Computed values

compound; space group; case; theory; ρ_calc [g/cm3]; energy of cohesion [eV atom⁻¹]; density of states at the Fermi level [per eV per atom]
Mn2AlB2 MAB phase; -; spin polarisation off; r2SCAN meta-GGA; 5.96; 4.83; 0.52
cubic RuPtGa2; Fm-3m, no. 225; -; r2SCAN meta-GGA; 12.93; 4.89; 0.35